{"formula": "CdZnSi2Sb3P", "sg": "P1", "xc": "HSE06", "excess enthalpy over a mechanical mixture of I-4 CdZnSi2P4 and I-4 CdZnSi2Sb4 [meV per atom]": 28.37}